First-principles data

third transition state of the wet etch of SiO2 by aqueous F⁻, for cleavage of the Si-O bond of the cluster Si(OSiH3)F2-OSiH3, 1 further explicit water, etchant at 1 mol/L, associative path; at this point: Si-O breaks and H transfer by B3LYP-D4/C-PCM → Si-O distance (bond to the leaving group) 1.956 Å, magnitude of the imaginary frequency 1163 cm-1
the first transition state in the aqueous cleavage of the Si-O bond of Si(CH2Cl)(CH3)2-OSiH3 (a cluster model of a silylated oxide or low-k film) by F⁻, 3 further explicit waters, etchant at 1 mol/L, associative path; at this point: Si-F forms by ωB97M-V/SMD//B3LYP-D4 → Si-O Wiberg bond order (bond to the leaving group) 0.61, intrinsic atomic orbital charge on the central Si 1.54 e, intrinsic atomic orbital charge on the leaving O -1.01 e, Si-F Wiberg bond order (forming bond) 0.12
adsorbate-free CoO(100), reaction Co* + WCl6(g) → [1 W in Co's place, with 4 Cl adsorbed]* + CoCl2(g) at a top Co atom (originally bonded to 5 O), 1.42 nm² cell by r2SCAN+rVV10 (remark: not checked against measurements) → reaction energy of the conversion -3.63 eV
fragmentation of surface-bound SiHCH2CHCH2 into CH2CHCH2 and SiH adsorbates on NiSi(010) (Ni and Si in the terminating layer, unit cell edges b < a < c) by harmonic transition-state theory on optB88-vdW//rev-vdW-DF2 (remark: the same calculation in rev-vdW-DF2 missed its lab check on barriers) → log10 of the forward rate constant in s⁻¹ (200 °C) 2.6, log10 of the forward rate constant in s⁻¹ (300 °C) 4.4, log10 of the forward rate constant in s⁻¹ (400 °C) 5.7, log10 of the backward rate constant in s⁻¹ (300 °C, per site at unit coverages) 4.8
reaction 7.17 W(s) + W(CO)6(g) → 0.1277 W17O47(s) + 6 WC(s) by r2SCAN+rVV10//rev-vdW-DF2 (remark: this method missed its lab check, putting depositions too far uphill) → electronic reaction energy -12.88 eV, reaction free energy with each gas at 1 bar (200 °C) -11.08 eV, reaction free energy with each gas at 1 bar (300 °C) -10.67 eV, reaction free energy with each gas at 1 bar (400 °C) -10.25 eV
NbAl3 [I4/mmm], D022 structure, under a constant hydrostatic pressure of 4 GPa, in tension along [001], other stresses relaxed, stress and strain counted from the hydrostatic state by DFT (PBEsol) (remark: past the first instability in r2SCAN) → true tensile stress (at 17.5% tensile strain) 32.7 GPa, true tensile stress (at 20% tensile strain) 34.4 GPa, true tensile stress (at 22.5% tensile strain) 35.4 GPa, true tensile stress (at 25% tensile strain) 35.9 GPa, true tensile stress (at 27.5% tensile strain) 35.9 GPa, true tensile stress (at 30% tensile strain) 35.6 GPa
amorphous In-Ga-Zn-O (In:Ga:Zn = 4:1:1), O atom (of a hydroxyl; neighbours Ga at 1.91 Å (which has 4 O), In at 2.28 Å (5 O), In at 2.61 Å (6 O); H at 0.970 Å; 0.97 Å from the defect) at interstitial H (charge -1; as a hydroxyl; nearest metals Ga at 2.4 Å, In at 2.7 Å, In at 2.7 Å, In at 2.9 Å and In at 3.1 Å) by DFT (r2SCAN) (remark: such values missed their lab check; a learned potential made the glass; metals trap two of the electrons, and in HSE06 such forms are almost never as stable as charge +1; includes a lasting rearrangement of the glass) → quadrupole coupling C_Q of ¹⁷O -6.72 MHz, field-gradient asymmetry η 0.77
ZrN [Fm-3m], Zr vacancy at the cation-centered (111) coherent twin boundary by RPBE on r2SCAN geometries (remark: not checked against measurements; the reference site may not be converged) → segregation energy (on the site nearest the fault plane, negative if bound) 0.776 eV, segregation energy (on the lowest site near the fault, negative if bound) 0.179 eV
unsupported (011) nanosheet comprising 8 cationic layers of orthorhombic Pca21-Hf0.5Zr0.5O2, polar axis c, Hf and Zr in alternate planes, at -3% biaxial strain, with 1 × (OH⁻ added on the positive face and H⁺ added on the negative face) per 35 Å² cell by HSE06 on r2SCAN+rVV10 geometries (remark: not checked against measurements; the bare film is only metastable; it may have no barrier to the lower form; only metastable) → energy change from the bare film (per pair of charges put on the faces, taking up H2O, negative if favorable) -4.065 eV
α-quartz SiO2(0001) with 9.7 geminal silanols/nm² and 5.6 added HF/nm², one impact of a neutral 25 eV Ar atom, incident along the normal, aimed at a point 0.1 Å from the highest Si atom, on a line that passes 0.63 Å from O 3.1 Å above the top and 0.63 Å from H 2.6 Å above the top, slab at 0 K by r2SCAN molecular dynamics (remark: not checked against measurements; a longer run might end differently; one trajectory, not a mean) → number of the slab's bonds left broken (between the atoms that remain, after relaxing) 3, number of new bonds in the slab (between the atoms that remain, after relaxing) 3
Sn_In near the a-Al2O3/a-In3GaZn2O8 interface, 0.0 Å into the amorphous Al2O3 from interface 1, at a site bonded to 5 O by TASK (remark: one site in one model; shallow levels aren't counted) → stable charge across the gap of amorphous In3GaZn2O8 1 e
bare CoSi2(111), ending in a Si-Co-Si trilayer, ordered monolayer of the phosphonic acid C18H39O3P (R-PO(OH)2 → RPO3H* + ½ H2, R = octadecyl), 3.28 molecules per nm², 2 per cell by rev-vdW-DF2 (remark: this kind of calculation missed its lab check; such changes were mostly too negative) → change in work function on coating -1.20 eV
HfO2 [Pca21], In on Hf's site, charge +1, spin 1, about C1 symmetry, nucleus: O with 2 Hf at 2.12 to 2.18 Å, 1 In at 2.33 Å and 1 O at 2.42 Å, with the most spin by hybrid DFT (HSE06) (remark: a lower, rearranged state exists; the electron may be partly the host's own) → isotropic ¹⁷O hyperfine coupling a -23.5 MHz, axial ¹⁷O hyperfine coupling b (A∥ = a + 2b) -55.2 MHz, quadrupole coupling eQVzz/h of ¹⁷O -12.0 MHz, field-gradient asymmetry η 0.03, net spin on the atom (in its Voronoi cell) 0.723 electrons, net s spin on the atom (in its PAW sphere) 0.011 electrons
orthorhombic perovskite PbZrO3 [Pbam], Li interstitial by DD-RSH-CAM (remark: the carriers may be the host's own; a lower state may be missing; a further charge may be stable; this method missed its lab check) → only stable charge 1 e
the aqueous cleavage of the Si-Ge bond of Si(GeH3)(OH)2-GeH3 (a cluster model of SiGe) by F⁻, 6 further explicit waters, etchant at 1 mol/L, associative path by LC-ωPBE-D3(BJ)/SMD//B3LYP-D4 (remark: this method missed its lab check) → Gibbs energy of the reactant complex relative to the separated reactants (25 °C) 7.1 kJ/mol, Gibbs energy of the first transition state relative to the separated reactants (Si-F forms, 25 °C) 39.2 kJ/mol, Gibbs energy of the first intermediate relative to the separated reactants (adduct, 25 °C) 27.5 kJ/mol, Gibbs energy of the second transition state relative to the separated reactants (Si-Ge breaks, 25 °C) 46.1 kJ/mol, Gibbs energy of the second intermediate relative to the separated reactants (with the bond broken and a new group on the center, 25 °C) 25.2 kJ/mol, Gibbs energy of the third transition state relative to the separated reactants (H transfer, 25 °C) 27.5 kJ/mol
H transfer from adsorbed H2O to the surface, leaving adsorbed OH, on Ir(211) already bearing 1.6 MeCp ligands per square nanometer, 1.82 nm² cell by harmonic transition-state theory on optB88-vdW//rev-vdW-DF2 (remark: the same calculation in rev-vdW-DF2 missed its lab check on clean surfaces' barriers) → log10 of the forward rate constant in s⁻¹ (200 °C) 8.1, log10 of the forward rate constant in s⁻¹ (300 °C) 8.9, log10 of the forward rate constant in s⁻¹ (400 °C) 9.5, log10 of the backward rate constant in s⁻¹ (300 °C, per site at unit coverages) 2.4
AlN, interstitial Al, net spin 1 μB at charge +2 and 0 μB at charge +1 by HISS (remark: one charge is never the lowest (negative U)) → mass-weighted displacement ΔQ between the charge states (+2/+1) 3.87 amu^½ Å, largest displacement of an atom between the charge states (+2/+1) 0.50 Å
GeH(GeH3)(OH)-GeH3 germanium cluster model with its Ge-Ge bond oxidized by H2O2 and HCl in aqueous solution, 3 further explicit waters, etchant at 1 mol/L, its parts already together, multistep oxidation by ωB97M-V/C-PCM//B3LYP-D4 (remark: this method missed its lab check; the change with temperature is unreliable; ωB97M-V's barriers for Ge and SiGe are far above those from measured etch rates) → log10 of the Eyring rate per bond in s⁻¹ (80 °C, 1 mol/L of preassociated etchant) -5.0
Li diffusion along the Σ11 (113)[1-10] symmetric tilt grain boundary in fcc Rh by RPBE (remark: the same calculation in r2SCAN missed its lab check) → energy of the substitutional Li above the most stable state of Li there 0.00 eV, energy of the pair of substitutional Li and a vacancy on Rh sites above the most stable state of Li there 1.20 eV, energy of the Li interstitial or interstitialcy above the most stable state of Li there 1.45 eV
short-circuited CoSi2(001)/HfO2(001)/CoSi2(001) capacitor with a ferroelectric Pca2_1 film and Si-terminated electrodes, 8 cation planes thick, fluorite-type CoSi2 strained to fit the film, abrupt single-domain model, polarization counted from cubic fluorite by RPBE on r2SCAN+rVV10 geometries (remark: not checked against measurements; the electrode is strained by up to 5.6%) → out-of-plane electric field in the film (negative if it opposes the polarization) -0.1 MV/cm
Ti2AlN [P63/mmc], Cl interstitial, under 1 bar each of HCl and H2, if no compound forms by r2SCAN+rVV10 on rescaled r2SCAN geometries (remark: not checked against measurements) → log10 of the solubility in Cl atoms per host atom (100 °C) -43.0, log10 of the solubility in Cl atoms per host atom (400 °C) -26.4, log10 of the solubility in Cl atoms per host atom (800 °C) -18.6
zinc-blende SiGe [F-43m], P on Si's site next to interstitial F, an ordered alloy, charge 0, Cs symmetry, local vibrational mode: the 3rd highest of 7, in a phonon gap by DFT (r2SCAN) → share of the mode's kinetic energy (on the defect's P) 0.71, share of the mode's kinetic energy (on a Ge 2.44 Å from the defect's P, the higher in share of 2 such) 0.04, share of the mode's kinetic energy (on a Ge 2.44 Å from the defect's P, the lower in share of 2 such) 0.04, angle of the motion from a ⟨110⟩ direction (for the defect's P) 1 degrees
Ta5N6 [P63/mcm], Co replacing Ta, the lowest of the inequivalent sites by optB86b-vdW on r2SCAN geometries (remark: not checked against measurements) → solution energy (against bulk Co and bulk Ta) 1.81 eV
an O vacancy near the interface of SiO2 on the polar faces of GaN, 1.2 Å into the amorphous SiO2 from interface 1, the Ga face, (0001), of GaN against SiO2, total charge 0, reaction: the O vacancy + H2 → 2 H on its cations by HSE06 + transition-state theory with a kT/h prefactor (remark: one path at one site in one model; not checked against measurements) → log10 of the zero-point-corrected forward rate per second (at 125 °C) -8.0, log10 of the zero-point-corrected forward rate per second (at 400 °C) 0.8, log10 of the zero-point-corrected reverse rate per second (at 125 °C) -19.2, log10 of the zero-point-corrected reverse rate per second (at 400 °C) -5.8